Simulation summary

We ran RPBE on Co2CrSi (No. 225) and found that its lowest Γ-point phonon frequency excluding acoustic modes (imaginary reported as negative) is 233.4 cm-1.
When GaAl2PAs2 (No. 119) is calculated with PET-OMAD-S (machine-learned potential), the lowest Γ-point phonon frequency excluding acoustic modes (imaginary reported as negative) is 76.05 cm-1.
We ran r2SCAN+rVV10 on B2NP (No. 187) and found that its lowest Γ-point phonon frequency excluding acoustic modes (imaginary reported as negative) is -200.7 cm-1.
When InGaAsSb (No. 160) is calculated with revPBE, the lowest Γ-point phonon frequency excluding acoustic modes (imaginary reported as negative) is 43.23 cm-1.
When Na2ZnHfO4 (C2/m) (+2.4% shear strain between [010] and [100]) is calculated with DFT (PBEsol), the lowest Γ-point phonon frequency excluding acoustic modes (imaginary reported as negative) is 102.3 cm-1.
We ran GFN1-xTB (tight binding) on cooperite (PtS) (+0.5% isotropic strain within the (100) plane) and found that its lowest Γ-point phonon frequency excluding acoustic modes (imaginary reported as negative) is 75.66 cm-1.
We ran PET-MAD-S 1.6 (machine-learned potential) on Ru2B3 (No. 194) (-1% isotropic strain within the (0001) plane) and found that its lowest Γ-point phonon frequency excluding acoustic modes (imaginary reported as negative) is 107.0 cm-1.
We ran MACE-MPA-0 (machine-learned potential) on Ga4AlP5 (No. 82) and found that its lowest Γ-point phonon frequency excluding acoustic modes (imaginary reported as negative) is 104.3 cm-1.
When BaCO3 (No. 160) is calculated with MACE-MPA-0 (machine-learned potential), the lowest Γ-point phonon frequency excluding acoustic modes (imaginary reported as negative) is 121.5 cm-1.
When HfZr3O8 (No. 25) (+2% isotropic strain within the (010) plane) is calculated with DFT (PBE), the lowest Γ-point phonon frequency excluding acoustic modes (imaginary reported as negative) is -75.17 cm-1.
We ran PET-OMat-S (machine-learned potential) on hcp Cu (-1.2% isotropic strain within the (11-20) plane) and found that its lowest Γ-point phonon frequency excluding acoustic modes (imaginary reported as negative) is 100.1 cm-1.
We ran MACE-MPA-0 (machine-learned potential) on a nanosheet of PdTe2 (under an in-plane biaxial strain of -1%) and found that its lowest Γ-point phonon frequency excluding acoustic modes (imaginary reported as negative) is 47.51 cm-1.